First-principles data

## GeV₄S₈ (space group F4̄3m)
r2SCAN+U and PBEsol+U results
remark: signs depend on the cell's orientation
piezoelectric stress coefficient e34: 0.04 C m⁻²
piezoelectric stress coefficient e36: -0.16 C m⁻²

## Ca₂AsPO₇ (space group Cm)
DFT (r2SCAN) results
remark: signs depend on the cell's orientation
piezoelectric stress coefficient e11: 0.77 C m⁻²
piezoelectric stress coefficient e12: 0.06 C m⁻²
piezoelectric stress coefficient e13: 0.09 C m⁻²
piezoelectric stress coefficient e15: -0.24 C m⁻²
piezoelectric stress coefficient e24: 0.26 C m⁻²
piezoelectric stress coefficient e26: -0.13 C m⁻²

## melilite-type Be₂Er₂GeO₇
DFT (r2SCAN) results
remark: signs depend on the cell's orientation
piezoelectric stress coefficient e14: 0.29 C m⁻²
piezoelectric stress coefficient e36: 0.20 C m⁻²

## IrTaP₃O₁₂ (space group P1)
r2SCAN and HSE06 results
remark: signs depend on the cell's orientation
piezoelectric stress coefficient e11: 0.07 C m⁻²
piezoelectric stress coefficient e12: -0.35 C m⁻²
piezoelectric stress coefficient e13: -0.14 C m⁻²
piezoelectric stress coefficient e14: -0.09 C m⁻²
piezoelectric stress coefficient e15: -0.31 C m⁻²
piezoelectric stress coefficient e16: 0.24 C m⁻²

## MgVSiO5 (space group P1)
r2SCAN+U and HSE06 results
remark: signs depend on the cell's orientation
piezoelectric stress coefficient e31: 0.51 C m⁻²
piezoelectric stress coefficient e32: 0.46 C m⁻²
piezoelectric stress coefficient e33: 2.28 C m⁻²
piezoelectric stress coefficient e34: -0.57 C m⁻²
piezoelectric stress coefficient e35: -0.89 C m⁻²
piezoelectric stress coefficient e36: 0.59 C m⁻²

## SbO₅As (space group P2₁2₁2₁)
DFT (r2SCAN) results
remark: signs depend on the cell's orientation
piezoelectric stress coefficient e14: 0.10 C m⁻²
piezoelectric stress coefficient e25: -0.01 C m⁻²
piezoelectric stress coefficient e36: 0.06 C m⁻²

## Ba(AsF6)2 (space group P1)
r2SCAN+rVV10 and r2SCAN results
remark: signs depend on the cell's orientation
piezoelectric stress coefficient e11: -0.02 C m⁻²
piezoelectric stress coefficient e12: 0.01 C m⁻²
piezoelectric stress coefficient e13: -0.04 C m⁻²
piezoelectric stress coefficient e14: -0.01 C m⁻²
piezoelectric stress coefficient e15: 0.05 C m⁻²
piezoelectric stress coefficient e16: -0.07 C m⁻²

## lanthanum calcium borate (space group C2)
DFT (r2SCAN) results
remark: signs depend on the cell's orientation
piezoelectric stress coefficient e34: -0.17 C m⁻²
piezoelectric stress coefficient e36: 0.09 C m⁻²

## AZTS (space group I4̄)
DFT (r2SCAN) results
remark: signs depend on the cell's orientation
piezoelectric stress coefficient e14: 0.35 C m⁻²
piezoelectric stress coefficient e15: -0.02 C m⁻²
piezoelectric stress coefficient e31: 0.00 C m⁻²
piezoelectric stress coefficient e36: 0.21 C m⁻²

## W₂AlMnO₈ (space group Pc)
r2SCAN+U and HSE06 results
remark: signs depend on the cell's orientation
piezoelectric stress coefficient e31: 0.44 C m⁻²
piezoelectric stress coefficient e32: 0.19 C m⁻²
piezoelectric stress coefficient e33: 0.28 C m⁻²
piezoelectric stress coefficient e35: -0.04 C m⁻²

## BaTa2N4 (space group Cc)
DFT (r2SCAN) results
remark: signs depend on the cell's orientation
piezoelectric stress coefficient e11: 0.44 C m⁻²
piezoelectric stress coefficient e12: -0.67 C m⁻²
piezoelectric stress coefficient e13: -0.18 C m⁻²
piezoelectric stress coefficient e15: -0.14 C m⁻²
piezoelectric stress coefficient e24: -0.30 C m⁻²
piezoelectric stress coefficient e26: -0.69 C m⁻²

## KBiP2S6 (space group P21)
DFT (r2SCAN) results
remark: signs depend on the cell's orientation
piezoelectric stress coefficient e34: -0.10 C m⁻²
piezoelectric stress coefficient e36: -0.11 C m⁻²

## Cu2HgSiSe4 (space group Pmn21)
DFT (r2SCAN) results
remark: signs depend on the cell's orientation
piezoelectric stress coefficient e15: -0.21 C m⁻²
piezoelectric stress coefficient e24: -0.06 C m⁻²
piezoelectric stress coefficient e31: -0.11 C m⁻²
piezoelectric stress coefficient e32: -0.21 C m⁻²
piezoelectric stress coefficient e33: 0.24 C m⁻²

## KSr(CO3)F (space group P-6m2)
DFT (r2SCAN) results
remark: signs depend on the cell's orientation
piezoelectric stress coefficient e22: -0.48 C m⁻²

## MgCu₂SiSeS₃ (space group Cm)
DFT (r2SCAN) results
remark: signs depend on the cell's orientation
piezoelectric stress coefficient e31: 0.29 C m⁻²
piezoelectric stress coefficient e32: -0.26 C m⁻²
piezoelectric stress coefficient e33: 0.10 C m⁻²
piezoelectric stress coefficient e35: -0.02 C m⁻²

## In₂ZnTe₂Se₂ (space group P1)
r2SCAN+rVV10 and r2SCAN results
remark: signs depend on the cell's orientation
piezoelectric stress coefficient e11: -0.05 C m⁻²
piezoelectric stress coefficient e12: -0.02 C m⁻²
piezoelectric stress coefficient e13: -0.02 C m⁻²
piezoelectric stress coefficient e14: 0.14 C m⁻²
piezoelectric stress coefficient e15: -0.05 C m⁻²
piezoelectric stress coefficient e16: 0.01 C m⁻²

## V₂In₂O₇ (space group Cm)
r2SCAN+U and HSE06 results
remark: signs depend on the cell's orientation
piezoelectric stress coefficient e11: 1.01 C m⁻²
piezoelectric stress coefficient e12: 0.21 C m⁻²
piezoelectric stress coefficient e13: 0.72 C m⁻²
piezoelectric stress coefficient e15: -0.52 C m⁻²
piezoelectric stress coefficient e24: 0.11 C m⁻²
piezoelectric stress coefficient e26: 0.05 C m⁻²

## CsVO₅Se (space group P2₁)
DFT (r2SCAN) results
remark: signs depend on the cell's orientation
piezoelectric stress coefficient e14: -0.06 C m⁻²
piezoelectric stress coefficient e16: 0.06 C m⁻²
piezoelectric stress coefficient e21: 0.01 C m⁻²
piezoelectric stress coefficient e22: 0.10 C m⁻²
piezoelectric stress coefficient e23: 0.01 C m⁻²
piezoelectric stress coefficient e25: 0.09 C m⁻²

## ordered Mg₀.₁₂₅Cd₀.₈₇₅O (space group P3m1)
DFT (r2SCAN) results
remark: signs depend on the cell's orientation
piezoelectric stress coefficient e15: -0.46 C m⁻²
piezoelectric stress coefficient e22: 0.08 C m⁻²
piezoelectric stress coefficient e31: -0.61 C m⁻²
piezoelectric stress coefficient e33: 1.59 C m⁻²

## C2H2CaO4 (space group P43212)
r2SCAN+rVV10 and r2SCAN results
remark: signs depend on the cell's orientation
piezoelectric stress coefficient e14: -0.03 C m⁻²

## MoFeLaCaO₆ (space group Pc)
r2SCAN+U and HSE06 results
remark: signs depend on the cell's orientation
piezoelectric stress coefficient e11: 0.24 C m⁻²
piezoelectric stress coefficient e12: -0.32 C m⁻²
piezoelectric stress coefficient e13: -0.09 C m⁻²
piezoelectric stress coefficient e15: -0.14 C m⁻²
piezoelectric stress coefficient e24: 0.07 C m⁻²
piezoelectric stress coefficient e26: -0.06 C m⁻²

## Ag2WSe4 (space group I-42m)
r2SCAN+rVV10 and r2SCAN results
remark: signs depend on the cell's orientation
piezoelectric stress coefficient e14: -0.06 C m⁻²
piezoelectric stress coefficient e36: 0.00 C m⁻²

## Al₅As₂PSe₃ (space group Pmm2)
DFT (r2SCAN) results
remark: signs depend on the cell's orientation
piezoelectric stress coefficient e15: 0.11 C m⁻²
piezoelectric stress coefficient e24: 0.17 C m⁻²
piezoelectric stress coefficient e31: 0.05 C m⁻²
piezoelectric stress coefficient e32: 0.06 C m⁻²
piezoelectric stress coefficient e33: 0.01 C m⁻²

## PtMgO₃ (space group R3c)
DFT (r2SCAN) results
remark: signs depend on the cell's orientation
piezoelectric stress coefficient e15: -0.32 C m⁻²
piezoelectric stress coefficient e22: -0.26 C m⁻²
piezoelectric stress coefficient e31: -0.33 C m⁻²
piezoelectric stress coefficient e33: 0.22 C m⁻²

## MnLaSrSbO₆ (space group Pc)
r2SCAN+U and HSE06 results
remark: signs depend on the cell's orientation
piezoelectric stress coefficient e31: 0.05 C m⁻²
piezoelectric stress coefficient e32: -0.17 C m⁻²
piezoelectric stress coefficient e33: -0.11 C m⁻²
piezoelectric stress coefficient e35: -0.06 C m⁻²

## w-BN (space group P63mc)
DFT (r2SCAN) results
remark: signs depend on the cell's orientation
piezoelectric stress coefficient e15: 0.41 C m⁻²
piezoelectric stress coefficient e31: 0.45 C m⁻²
piezoelectric stress coefficient e33: -1.21 C m⁻²

## VSnMg₂O₆ (space group P1)
r2SCAN+U and HSE06 results
remark: signs depend on the cell's orientation
piezoelectric stress coefficient e11: 0.57 C m⁻²
piezoelectric stress coefficient e12: 0.67 C m⁻²
piezoelectric stress coefficient e13: 0.44 C m⁻²
piezoelectric stress coefficient e14: -0.35 C m⁻²
piezoelectric stress coefficient e15: 0.89 C m⁻²
piezoelectric stress coefficient e16: -0.65 C m⁻²

## KCdCO₃F (space group P6̄c2)
DFT (r2SCAN) results
remark: signs depend on the cell's orientation
piezoelectric stress coefficient e22: -0.15 C m⁻²

## Gd₃La₅O₁₂ (space group P1)
r2SCAN and HSE06 results
remark: signs depend on the cell's orientation
piezoelectric stress coefficient e11: -0.12 C m⁻²
piezoelectric stress coefficient e12: -0.04 C m⁻²
piezoelectric stress coefficient e13: -0.06 C m⁻²
piezoelectric stress coefficient e14: 0.00 C m⁻²
piezoelectric stress coefficient e15: 0.00 C m⁻²
piezoelectric stress coefficient e16: -0.01 C m⁻²

## 51R-carborundum
DFT (r2SCAN) results
remark: signs depend on the cell's orientation
piezoelectric stress coefficient e15: 0.01 C m⁻²
piezoelectric stress coefficient e22: 0.00 C m⁻²
piezoelectric stress coefficient e31: -0.03 C m⁻²
piezoelectric stress coefficient e33: 0.11 C m⁻²

## Hf3Pd4Sb4 (space group I-42m)
DFT (r2SCAN) results
remark: signs depend on the cell's orientation
piezoelectric stress coefficient e14: 0.13 C m⁻²
piezoelectric stress coefficient e36: 0.15 C m⁻²

## tellurium(VI) oxide (space group P6₃22)
DFT (r2SCAN) results
remark: signs depend on the cell's orientation
piezoelectric stress coefficient e14: 1.16 C m⁻²